Cs₈K₂Cu₂O₄TeS [I4/mmm, #139] by GGA-PBEsol => E_f -1.06 eV atom⁻¹